Simulation summary

- europium(II) oxide in Fm-3m, neutral H interstitial, 32-atom cell: DFT (PBEsol) (remark: doubtful) density of states within about 0.4 eV of the Fermi energy 0.833 states/eV per atom, DOS spin polarization near EF 82.78 %
- TiNiSi2 in P4/mmm: r²SCAN+rVV10 density of states within about 0.4 eV of the Fermi energy 0.487 states/eV per atom
- CrW2NbP2 in P4mm, neutral antisite W on the Nb sublattice, 24-atom cell: DFT (PBE) density of states within about 0.4 eV of the Fermi energy 0.571 states/eV per atom
- SnNb3S8 in Imm2, neutral vacant S site (site 3 of 4), 24-atom cell: PBE+D3(BJ) density of states within about 0.4 eV of the Fermi energy 0.416 states/eV per atom
- Sn3Ge in P-4m2, neutral Sn interstitial, under -1.6% of biaxial strain in the (001) plane, 32-atom cell: DFT (PBEsol) density of states within about 0.4 eV of the Fermi energy 0.247 states/eV per atom
- Hg4Pt in Im-3m, Mg-on-Hg substitution, 5% Mg: DFT (PBE) density of states within about 0.4 eV of the Fermi energy 0.205 states/eV per atom
- marcasite FeTe2 in Pnnm, Co substituting for Fe, 25% Co: MS2 (remark: doubtful) density of states within about 0.4 eV of the Fermi energy 0.400 states/eV per atom
- φ-In2Ag in I4/mcm, neutral N interstitial, 24-atom cell: DFT-LDA density of states within about 0.4 eV of the Fermi energy 0.397 states/eV per atom
- HfRh3 in Pm-3m, Sc substituting for Hf, 1 in 8: r2SCAN meta-GGA density of states within about 0.4 eV of the Fermi energy 0.826 states/eV per atom
- bismuth oxytelluride in I4/mmm, P-on-O substitution, 10% P: DFT (PBEsol) (remark: doubtful) density of states within about 0.4 eV of the Fermi energy 0.190 states/eV per atom
- ordered W0.5Mo0.5N in P3m1, neutral vacant Mo site, 36-atom cell: r²SCAN+SOC density of states within about 0.4 eV of the Fermi energy 0.506 states/eV per atom
- Sn3SiGe4 in Fmm2: DFT-LDA density of states within about 0.4 eV of the Fermi energy 0.054 states/eV per atom, excess enthalpy over a mechanical mixture of Pmma SnGe and Pmma SiGe 19.66 meV/atom
- WNbSSe3 in P3m1, vanadium-on-W substitution, 1 in 4: GFN1-xTB (tight binding) density of states within about 0.4 eV of the Fermi energy 0.736 states/eV per atom
- NiTiZr2Si4 in Pm, Ga-on-Si substitution (10-fold site), 12.5% Ga: DFT (PBE) density of states within about 0.4 eV of the Fermi energy 0.533 states/eV per atom
- SnSi2Ge3 in P3m1, Bi substituting for Ge (next to 1 Si and 3 Sn), 1 in 12: DFT (PBE) (remark: doubtful) density of states within about 0.4 eV of the Fermi energy 0.180 states/eV per atom
- Hf2Sn2S3TeSe4 in Pm: revPBE density of states within about 0.4 eV of the Fermi energy 0.186 states/eV per atom
- Al2CuIr in P6_3mc, Co-on-Ir substitution, 1 in 8: DFT (PBE) density of states within about 0.4 eV of the Fermi energy 0.427 states/eV per atom
- manganese aluminum boride MAB phase, Mo-on-Mn substitution, 10% Mo: WC density of states within about 0.4 eV of the Fermi energy 0.590 states/eV per atom, DOS spin polarization near EF 15.56 %, net spin magnetisation per cell 2.802 μB, largest single-site spin moment (m_max) 0.425 μB
- Cu2TlTe2 in I4/mmm, neutral Cu-on-Tl antisite, 25-atom cell: DFT-LDA density of states within about 0.4 eV of the Fermi energy 0.365 states/eV per atom
- AuCu3-type Sn3Y in Pm-3m, neutral antisite Y on the Sn sublattice, 32-atom cell: DFT (PBEsol) density of states within about 0.4 eV of the Fermi energy 0.544 states/eV per atom
- A15 PtTi3, Mg-on-Ti substitution, 1 in 24: DFT (PBEsol) density of states within about 0.4 eV of the Fermi energy 1.144 states/eV per atom
- IrRu in R-3m: DFT (PBEsol) density of states within about 0.4 eV of the Fermi energy 0.903 states/eV per atom
- Th3YP7Cl in Cm, far pair: DFT (PBEsol) density of states within about 0.4 eV of the Fermi energy 0.245 states/eV per atom
- cubic MoBaO3, N-on-O substitution, 4.17% N: rev-vdW-DF2 density of states within about 0.4 eV of the Fermi energy 0.365 states/eV per atom
- InBiSb2Te6 in Imm2, neutral vacant Te site (site 6 of 6), 30-atom cell: DFT (PBE) density of states within about 0.4 eV of the Fermi energy 0.418 states/eV per atom
- Si4GeC3 in P-43m, neutral antisite Si on the C sublattice, 32-atom cell: revPBE (remark: doubtful) density of states within about 0.4 eV of the Fermi energy 0.098 states/eV per atom
- ThGe2 in Cmmm: DFT (PBEsol) density of states within about 0.4 eV of the Fermi energy 0.432 states/eV per atom
- CrW in Pm-3m: DFT (PBEsol) (remark: doubtful) density of states within about 0.4 eV of the Fermi energy 0.562 states/eV per atom, ħω_p (directional average) 5.324 eV, directionally averaged resistivity–mean free path product 8.849 10⁻¹⁶ Ω m², enthalpy of mixing ΔH_mix with respect to pure Im-3m chromium and Im-3m tungsten 30.47 meV/atom
- Nb2CP in P63/mmc, Sc substituting for Nb, 1 in 16: r2SCAN meta-GGA density of states within about 0.4 eV of the Fermi energy 0.297 states/eV per atom
- Pt2Se2TeS in Pm: vdW-DF2 density of states within about 0.4 eV of the Fermi energy 0.268 states/eV per atom
- TaTiSi4 in F222: WC density of states within about 0.4 eV of the Fermi energy 0.275 states/eV per atom
- ReMoS4, two-dimensional structure: PW91 density of states within about 0.4 eV of the Fermi energy 0.408 states/eV per atom